Within r2SCAN+rVV10, an O atom (in C6O5W; bonded to C; 5.1 Å above the adsorbate-free surface's top heavy atom) of reacted W(CO)6 (split into C6O5W (on Al and N) and O (on Al)) on bare AlN(10-10) (coverage 1.08 per nm²) (remark: other products may be lower) is found to have a length of the O–C bond of 1.14 Å.
An O atom (in COS; bonded to C, and to Hf of the surface; accepting an H bond from O) of reacted COS (turned into CHO2S (with OH from the slab, on Hf)) on OH-terminated m-HfO₂(1̄11) (terminal OH: 2.3 nm⁻², bridging OH: 2.3 nm⁻²) (adsorbed at an areal density of 0.76/nm²) was studied in r2SCAN+rVV10 (remark: other products may be lower), where its length of the O–C bond equals 1.25 Å, its bond length between adsorbate O and surface Hf equals 2.21 Å, its H···A hydrogen-bond length (accepted from O) equals 2.05 Å and its Δz above the uppermost heavy atom of the adsorbate-free surface equals 0.1 Å.
Within r2SCAN+rVV10, an O atom (bonded to C, and to Si of the surface) of intact adsorbed HCOOH on adsorbate-free (100) surface of Si₀.₅Ge₀.₅ with p(2×2)-ordered tilted dimers (adsorbed at an areal density of 0.82/nm²) (remark: one random arrangement of the alloy) is found to have a length of the O–C bond of 1.25 Å, a bond length between adsorbate O and surface Si of 1.83 Å and a Δz above the uppermost heavy atom of the adsorbate-free surface of 1.0 Å.
Within r2SCAN+rVV10, an O atom (bonded to C, and to C of the surface) of intact adsorbed acetic acid on diamond(100)-2×1, clean, symmetric-dimer model (adsorbed at an areal density of 0.99/nm²) (remark: a lower magnetic state wasn't used; at best metastable, as a reacted form is lower) is found to have a length of the O–C bond of 1.49 Å, a bond length between adsorbate O and surface C of 1.43 Å and a Δz above the uppermost heavy atom of the adsorbate-free surface of 1.6 Å.
Within r2SCAN+rVV10, an O atom (bonded to C and Si; one of 2 alike) of intact adsorbed Si(OEt)4 on clean GaAs(110) slab (adsorbed at an areal density of 0.74/nm²) is found to have a length of the O–C bond of 1.43 Å, a length of the O–Si bond of 1.61 Å and a Δz above the uppermost heavy atom of the adsorbate-free surface of 3.2 Å.
An O atom (in C9H21O3Ti; bonded to C and Ti, and to Al of the surface; one of 2 alike) of the adsorbed product of the step O-H* + Ti(OiPr)4 → O-Ti(OiPr)3* + iPrOH on chlorine-passivated α-Al₂O₃(0001), 5.1 terminal Cl + 5.1 bridging OH per nm² (adsorbed at an areal density of 0.73/nm²) was studied in r2SCAN+rVV10 (remark: the product may have lower forms), where its length of the O–C bond equals 1.47 Å, its length of the O–Ti bond equals 1.95 Å, its bond length between adsorbate O and surface Al equals 1.92 Å and its Δz above the uppermost heavy atom of the adsorbate-free surface equals -0.6 Å.
Within r2SCAN+rVV10, an O atom (in C11H18OTi; bonded to C and Ti) of the adsorbed product of the step O-H* + O-Ti(C5Me5)(OMe)2* → (O)2Ti(C5Me5)(OMe)* + MeOH (earlier: Ti(C5Me5)(OMe)3 binds at O-H and loses OMe as MeOH) on anatase TiO₂(001) hydroxylated to 4.7 terminal OH groups/nm² (adsorbed at an areal density of 0.78/nm²) (remark: the real surface's full reconstruction is left out; the product may have lower forms) is found to have a length of the O–C bond of 1.39 Å, a length of the O–Ti bond of 1.77 Å and a Δz above the uppermost heavy atom of the adsorbate-free surface of 1.1 Å.
An O atom (in CHO2; bonded to C; accepting an H bond from O) of reacted HCOOH (split into CHO2 (on La) and H (on O)) on (0001)-oriented hexagonal La₂O₃ with a hydroxylated surface carrying 10.0 OH sites per nm² (adsorbed at an areal density of 0.83/nm²) was studied in r2SCAN+rVV10 (remark: one of several forms of this termination; the surface is metastable, as it has a lower form; other products may be lower), where its length of the O–C bond equals 1.24 Å, its H···A hydrogen-bond length (accepted from O) equals 1.67 Å and its Δz above the uppermost heavy atom of the adsorbate-free surface equals 1.8 Å.
Within r2SCAN+rVV10, an O atom (in C6H15O3Si; bonded to C and Si; one of 3 alike) of reacted Si(OEt)4 (split into C6H15FO3Si (with F from the slab, with no bond to the surface) and C2H5O (on Si)) on Si(100)-(2×1), with one F on each dimer atom (coverage 0.85 per nm²) (remark: other products may be lower) is found to have a length of the O–C bond of 1.43 Å, a length of the O–Si bond of 1.61 Å and a Δz above the uppermost heavy atom of the adsorbate-free surface of 2.4 Å.
An O atom (in C4H10AlO; bonded to C and Al; accepting an H bond from O) of the adsorbed product of the step O-H* + AlMe2(OiPr) → O-AlMe(OiPr)* + CH4 on amorphous Ta2O5 with 4.7 OH per nm² (coverage 0.79 per nm²) was studied in r2SCAN+rVV10 (remark: one small patch, and a learned potential made the glass; the surface is metastable, as it has a lower form; the product may have lower forms), where its length of the O–C bond equals 1.43 Å, its length of the O–Al bond equals 1.74 Å, its H···A hydrogen-bond length (accepted from O) equals 1.64 Å and its Δz above the uppermost heavy atom of the adsorbate-free surface equals 1.1 Å.
An O atom (bonded to C and Si; one of 3 alike) of intact adsorbed (3-aminopropyl)triethoxysilane on a-SiO₂ with F coverage of 4.1 nm⁻² (adsorbed at an areal density of 0.69/nm²) was studied in r2SCAN+rVV10 (remark: one small patch, and a learned potential made the glass; the surface is metastable, as it has a lower form), where its length of the O–C bond equals 1.43 Å, its length of the O–Si bond equals 1.63 Å and its Δz above the uppermost heavy atom of the adsorbate-free surface equals 1.6 Å.